Simulation summary

With r2SCAN, we obtain for Lu2Mg2Ni12As3 (space group R-3m) an E<sub>f</sub> of -0.3 eV/atom.
Calculations on cubic double perovskite O<sub>6</sub>ScSr<sub>2</sub>Ta with HSE06 yield a calculated lowest direct bandgap of 4.78 eV.